Calculated properties

Compound; Symmetry; System; Method; Remark; Highest Γ-point phonon frequency [cm^-1]
tetragonal Sc4RhIn; P4/mmm; at the lattice parameters of Hf4RhIn; hybrid DFT (HSE06); without LO-TO splitting; 299
MoAl2Cu; P4/mmm; -; EAM (force field); "doubtful: it relaxed to a cell whose proportions differ from the given one's by over 8%; without LO-TO splitting"; 273
rhombohedral InCu2Sn4; R-3m; -1% (11-20) biaxial strain; DFT-PBEsol; without LO-TO splitting; 159
orthorhombic TaRh2B4; Immm; +1.5% [001] uniaxial strain; SevenNet-0 (machine-learned potential); "doubtful: it relaxed to a cell whose proportions differ from the given one's by over 8%; without LO-TO splitting"; 595
hexagonal BaAu2; P6/mmm; -; PET-OMAD-S (machine-learned potential); without LO-TO splitting; 113
rhombohedral In3Al2P2Sb3; R3m; (0001) biaxial strain, ε∥ = +3%, ε⊥ = 0; DFT (r2SCAN); without LO-TO splitting; 405
tetragonal TiPtCu; P4/nmm; -; PET-MAD-S 1.6 (machine-learned potential); without LO-TO splitting; 269
TiNbMoZn; P4mm; -3% uniaxial strain along [001]; DFT-PBEsol; without LO-TO splitting; 290